First-principles data

HSE predicts that the (110) Y3CoTe surface in #11 (6.9 Å film) (remark: doubtful: it includes the strain energy of another functional's geometry) has a surface energy of 1.1 J/m².

r²SCAN predicts that the (100) surface of BaIrSnGe in P4/nmm (6.3 Å film) has a surface energy of 0.8 J/m².

r²SCAN gives ZnInSn in F-43m (remark: doubtful) a density of states within about 0.2 eV of the Fermi level of 0.461 states/eV per atom and a mean Fermi velocity of 11.58 10⁵ m/s.

HSE predicts that Vac_Hf× (site 2 of 2) in BaSr2Hf3O9 in #123 (30-atom cell) (remark: doubtful: the run may have ended in a false, metastable or unconverged electronic or spin state) has a theoretical gap between filled and empty levels of 0.028 eV and a largest spin moment on one atom of 0.693 μB.

GGA-PBEsol gives MnFe14Zn in #65 a density of states within about 0.4 eV of the Fermi level of 0.998 states/eV per atom, a spin polarisation near the Fermi level of 29.41 % and a largest spin moment on one atom of 2.227 μB.

rev-vdW-DF2 gives the (101) surface of Sc4ZrPd5 in P4/mmm (9.5 Å film) (remark: doubtful: it includes the strain energy of another functional's geometry) a surface energy of 1.8 J/m².

r²SCAN gives a neutral F vacancy in NaSrRhF6 in P312 (27-atom cell) a theoretical widest gap near the Fermi level of 1.754 eV and a theoretical gap between filled and empty levels of 1.754 eV.

HSE gives RbLiCrO4 in P31c a theoretical widest gap near the Fermi level of 4.435 eV and a theoretical gap between filled and empty levels of 4.435 eV.

GGA-PBEsol predicts that CdTiN2 in #33 has a volume of 14 Å³ per atom.

MACE-MPA-0 (machine-learned potential) predicts that ScPbIO6 in #149 has an elastic constant C44 of 34.29 GPa, a Poisson's ratio (Hill average) of 0.302, a longitudinal speed of sound in a polycrystal of 4.842 km/s, a transverse speed of sound in a polycrystal of 2.579 km/s and an elastic Debye temperature of 344.8 K.

r²SCAN predicts that O_i× in Cs2Li4AsSb in #25 (32-atom cell) has a largest shift of a host atom of 0.506 Å.

vdW-DF predicts that Vac_P× in Ba4PBiO in #107 (35-atom cell) (remark: doubtful) has a net spin moment of the cell of 0.000 μB and a largest spin moment on one atom of 0.000 μB.

r²SCAN gives Ca2IrAgC in P4/mmm a lattice constant a of 5.138 Å and a lattice constant c of 3.823 Å.

r2SCAN+D3(BJ) predicts that a nanosheet of WMo2S4Te2 in #8 (2 layers) (remark: doubtful) has a mean electron effective mass of 0.52 electron masses.

optPBE-vdW predicts that a neutral In vacancy (9-fold site) in PtIn5 in I4/mcm (24-atom cell, Pt-rich) (remark: doubtful: it includes the strain energy of another functional's geometry) has a formation energy of 0.0 eV.

r²SCAN predicts that a neutral Ag vacancy (next to 2 Ag and 11 Co) in Co5NiAg2 in Cm (24-atom cell) has a density of states within about 0.4 eV of the Fermi level of 0.886 states/eV per atom, a spin polarisation near the Fermi level of -69.36 %, a net spin moment of the cell of 30.05 μB and a largest spin moment on one atom of 1.973 μB.

PBEsol+DMFT predicts that Cr substituting for Mn in Ti2MnFePt2Ga2 in P-4m2 (1 in 4) has a largest lasting moment of a d shell in the paramagnet of 1.114 μB and a largest instantaneous moment of a d shell of 1.927 μB.

r2SCAN+D3(BJ) predicts that the (001) surface of Ra2GeO4 in I4/mmm (13.3 Å film) has an electron affinity of 0.6 eV.

GGA-PBEsol gives a (110) surface slab of cerium dicarbide (about 10 Å thick) a work function of 2.7 eV.

r²SCAN gives the (100) TiTaCu surface in #129 (8.0 Å film) a mean distance to the nearest neighbour of 2.608 Å, a distance between the film's outermost nuclei of 6.169 Å and a shortest distance between two atoms of 2.493 Å.

HSE predicts that the (010) Pt6Cu5Al surface in #65 (11.7 Å film) has a theoretical band gap of 0.0 eV.

GAM predicts that Se substituting for P in YNiP2 in I-4m2 (1 in 18) has a substitution energy of 0.5 eV.

HSE predicts that a sheet of TiSn4Se10 has an ionization potential of 6.3 eV.

r2SCAN+SOC gives the (10-10) Hf6ZnSn2 surface in #189 (6.6 Å film) a work function of 4.0 eV.

r2SCAN+D3(BJ)-ATM gives the (001) SrCuInS3 surface in #11 (8.1 Å film) an ionization potential of 4.9 eV.

r2SCAN+SOC predicts that the (010) Hf5Zn surface in #65 (12.9 Å film) has a work function of 3.9 eV.

DFT-LDA gives the (110) copper antimony disulfide surface in #15 (14.7 Å film) (remark: doubtful: it includes the strain energy of another functional's geometry) a surface energy of 0.1 J/m².

WC predicts that BaMgCuAs2 in #119 (remark: doubtful: it includes the strain energy of another functional's geometry) has a formation energy of -0.7 eV per atom.

MS-PBEl gives the (001) calcium metavanadate surface in #15 (11.1 Å film) (remark: doubtful: it includes the strain energy of another functional's geometry) a surface energy of 0.5 J/m².

AM05 predicts that Lu_Ag in chalcopyrite silver aluminum disulfide (1 in 8) (remark: doubtful: it includes the strain energy of another functional's geometry) has a substitution energy of 0.5 eV.

GGA-PBEsol gives Sc6ReO12 in R-3 a theoretical band gap of 0.0 eV.

optB86b-vdW+U gives Bi_Mo in wolframite-type nickel molybdate in #13 (1 in 8) (remark: not the ground state) a net spin moment of the cell of 15 μB and a largest spin moment on one atom of 1.746 μB.